Within r2SCAN+rVV10, Ho6MnTe2 in No. 189 is found to have a principal component of the electric field gradient at the manganese site of 2.40 ×10²¹ V/m², an electric field gradient asymmetry η at the manganese nucleus of 0.00, an absolute value of eQV_zz/h at the manganese nucleus of 19.1 MHz, a position of the highest-frequency peak in the manganese NQR spectrum of 5.74 MHz, a principal component of the electric field gradient at the tellurium site of -4.40 ×10²¹ V/m² and an electric field gradient asymmetry η at the tellurium nucleus of 0.00.
TiFeAs in Pnma was studied in DFT (r2SCAN), where its principal component of the electric field gradient at the titanium site equals -1.42 ×10²¹ V/m², its electric field gradient asymmetry η at the titanium nucleus equals 0.33, its absolute value of eQV_zz/h at the titanium nucleus equals 8.50 MHz, its position of the highest-frequency peak in the titanium NQR spectrum equals 1.80 MHz, its principal component of the electric field gradient at the iron site equals -2.18 ×10²¹ V/m² and its electric field gradient asymmetry η at the iron nucleus equals 0.52.
Within DFT (r2SCAN), Y2NbRuSi2 in P-4m2 is found to have a principal component of the electric field gradient at the yttrium site of -3.18 ×10²¹ V/m², an electric field gradient asymmetry η at the yttrium nucleus of 0.02, a principal component of the electric field gradient at the niobium site of 1.60 ×10²¹ V/m², an electric field gradient asymmetry η at the niobium nucleus of 0.00, an absolute value of eQV_zz/h at the niobium nucleus of 12.4 MHz and a position of the highest-frequency peak in the niobium NQR spectrum of 2.07 MHz.
CeSe2Br2 in No. 12 was studied in r2SCAN+rVV10, where its principal component of the electric field gradient at the bromine site equals -8.19 ×10²¹ V/m², its electric field gradient asymmetry η at the bromine nucleus equals 0.80, its absolute value of eQV_zz/h at the bromine nucleus equals 61.1 MHz and its position of the highest-frequency peak in the bromine NQR spectrum equals 33.7 MHz.